First-principles data

Within HSE06, orthorhombic Ag2 Se1 Sn1 Te2 [Cmc2_1] is found to have a computed direct gap E_g^dir of 0.52 eV.

Within Meep, on r2SCAN, B2 RhGa [Pm-3m] is found to have a dense-line contrast of the mask of 98.3 % and a mask-induced best-focus difference between two pitches of 5.9 nm.

tetragonal Eu1 Ir2 Si2 [I4/mmm] was studied in r2SCAN, where its shear modulus G equals 106 GPa and its Young's modulus equals 255 GPa.

orthorhombic N4 Ti6 Zn1 [Cmcm] was studied in r2SCAN, where its bulk modulus K equals 215 GPa.

monoclinic O1 S1 Sb2 Se1 [C2/m] was studied in r2SCAN+rVV10, where its net magnetization equals 0.00 μB per atom.

Within HSE06, rhombohedral ordered Ba0.5Sr0.5O [R-3m] is found to have a computed VBM–CBM gap of 4.00 eV.

In the lab, Au (Fm-3m) shows a mean surface energy of 1.41 J/m² (near melting point). A (110) slab of gold (Au) was studied in r2SCAN, where its γ_surf equals 1.00 J m⁻².

Within r2SCAN, a (10-10)-oriented hexagonal Ga2 In1 Ni3 surface [P6/mmm] (nonmagnetic calculation) is found to have a γ_surf of 1.52 J m⁻².

Within r2SCAN+U, hexagonal Cr1 Nb1 O6 Sr2 [P6_3/mmc] is found to have a ρ of 5.47 g/cc and a formation energy ΔE_cp relative to the most competing phases of 35 meV/atom.

orthorhombic Hg1 Mg2 [Pnma] was studied in r2SCAN, with independent particles, where its extinction coefficient k of the film at 193 nm equals 1.46 and its n_film(193 nm) equals 0.25.

Within r2SCAN, Ti8C2N3 [R-3m] is found to have a shear modulus G of 116 GPa and a Young's modulus of 291 GPa.

Within r2SCAN, monoclinic Ag2 Hg1 S3 Sn1 Te1 [Cm] is found to have a λ (r2SCAN, 0.05 holes/atom) of 0.201, a logarithmic average phonon frequency ω_log at 0.05 holes per atom in r2SCAN of 8.8 meV, a superconducting T_c from an anisotropic r2SCAN calculation at a hole concentration of 0.05 per atom of 0.0 K and a r2SCAN-calculated critical temperature for superconductivity at a hole doping level of 0.05 per atom of 0.0 K.